DFT results

formula  symmetry  case  theory  remark  result
SnSeTe  P-3m1  -1.5% biaxial strain in the (0001) plane  rVV10  without LO-TO splitting  highest-frequency Γ mode without LO–TO splitting 162 1/cm
molybdenum hemicarbide (Mo2C)  P-31m  -  r²SCAN  -  softest optical mode frequency at q = 0 (negative if unstable) 125.0 1/cm
Y4Rh4PbSi3  I4mm  -  r²SCAN  -  calculated band gap Eg 0.00 eV
Zr2CoIr3In2  C222  +3% biaxial strain in the (010) plane  r²SCAN  -  lattice parameter along the a axis 6.285 Å; b 6.848 Å; c 6.289 Å; density 12.86 g/cm³; average nearest-neighbor distance ⟨dNN⟩ 2.789 Å; minimum distance from Ir to its nearest neighbors 2.777 Å
Ag3SF  R3  -  AK13  -  directional harmonic mean hole mass ⟨1/mh*⟩⁻¹ 1.334 m0
TaNbN2  Fmmm  -  GGA-PBEsol  -  K0 282 GPa
In4NP2As  P-4m2  -  PET-OMat-S (machine-learned potential)  -  elastic stiffness constant C44 41.31 GPa; Voigt-Reuss-Hill Poisson ratio ν_VRH 0.286; empirically estimated Vickers hardness 4.858 GPa; aggregate compressional wave velocity VP 4.519 km/s; aggregate shear-wave velocity VS 2.475 km/s; Debye temperature ΘD from the average sound velocity 284.4 K
NaMg2AlS4  I-42m  +2.4% biaxial strain in the (100) plane  PET-OMat-S (machine-learned potential)  -  volume per atom 23.7 Å³/atom